Computed values

Q: What does LAK + Landauer transport give for the bcc Mo(001) / Cu-terminated θ-CuAl2(001) junction (layers listed bottom to top, 4:1 commensurate supercell, up to 2.5% strain, close-packed directions misaligned by 45° between successive crystals) (remark: the same calculation in r2SCAN missed its lab check on sharp joins of pure metals; an idealized interface; a layer is distorted or partly rebuilt; a lower structure may exist)?
A: The specific resistance (resistance × area) is 4.04 fΩ m², the mean probability of electron backscattering into the lower Mo for incidence from that side is 83.7 %, the mean electron reflection probability, upper CuAl<sub>2</sub> side is 80.5 % and the ballistic Landauer conductance per unit area is 0.2031 ×10¹⁵ S/m².

Task: estimate the PBEsol+SOC + Landauer transport result for the (11-27)[1-100] symmetrical tilt boundary in hexagonal close-packed rhenium (remark: the same calculation in r2SCAN missed its lab check; may depend on the cell's size).
Answer: specific resistance (resistance × area) 1.41 fΩ m², ⟨R⟩, average electron reflection probability 59.0 % and ballistic Landauer conductance per unit area 0.4184 ×10¹⁵ S/m²

Task: estimate the LDA + Landauer transport result for the Σ17 (223) twin boundary in B20 CoSi (remark: the same calculation in r2SCAN missed its lab check on pure metals' clean boundaries; a lower structure may exist; sensitive to the cell, as the crystal has few channels; its magnetic state is unsure).
Answer: specific resistance (resistance × area) 17.5 fΩ m², ⟨R⟩, average electron reflection probability 58.3 % and ballistic Landauer conductance per unit area 0.03330 ×10¹⁵ S/m²

Task: estimate the LAK + Landauer transport result for the Σ3 (441)/(225)[1-10] asymmetric tilt grain boundary in bcc Ta (remark: the same calculation in r2SCAN missed its lab check; may include another fault beside the boundary; a lower structure may exist; may depend on the cell's size).
Answer: specific resistance (resistance × area) 1.34 fΩ m², mean probability of electron backscattering into the (441) grain for incidence from that grain 68.5 %, mean probability of electron backscattering into the (225) grain for incidence from that grain 68.8 % and ballistic Landauer conductance per unit area 0.5141 ×10¹⁵ S/m²

Task: estimate the LAK + Landauer transport result for the N-terminated rock-salt TaN(111) / MnP-type NiSi(010) junction (layers listed bottom to top, 10:3 commensurate supercell, up to 1.7% strain, close-packed directions misaligned by 7° between successive crystals) (remark: the same calculation in r2SCAN missed its lab check on sharp joins of pure metals; an idealized interface; a form of nearly equal energy has another resistance; a layer is distorted or partly rebuilt).
Answer: specific resistance (resistance × area) 5.36 fΩ m², mean electron reflection probability, upper NiSi side 72.0 % and ballistic Landauer conductance per unit area 0.1520 ×10¹⁵ S/m²

Task: estimate the LAK + Landauer transport result for the WC bicrystal containing the (41-53) twin boundary (remark: the same calculation in r2SCAN missed its lab check on pure metals' clean boundaries).
Answer: specific resistance (resistance × area) 7.36 fΩ m², ⟨R⟩, average electron reflection probability 60.5 % and ballistic Landauer conductance per unit area 0.08222 ×10¹⁵ S/m²

Q: What does r2SCAN + Landauer transport give for the (31-44) twin boundary of HCP Ti (remark: this method missed its lab check; its magnetic state is unsure)?
A: The specific resistance (resistance × area) is 2.51 fΩ m², the ⟨R⟩, average electron reflection probability is 61.0 % and the ballistic Landauer conductance per unit area is 0.2431 ×10¹⁵ S/m².

Q: What does r2SCAN + Landauer transport give for the Pd3Si-terminated Fe2P-type Pd2Si(0001) / 7.4 F atoms per nm² / Pd3Si2-terminated Fe2P-type Pd2Si(0001) junction (bottom layer first, close-packed rows kept parallel, leads in twinned orientation) (remark: this method missed its lab check on sharp joins of pure metals; an idealized interface; may not be converged; a lower structure may exist)?
A: The specific resistance (resistance × area) is 3.01 fΩ m², the ⟨R⟩, average electron reflection probability is 58.8 % and the ballistic Landauer conductance per unit area is 0.1957 ×10¹⁵ S/m².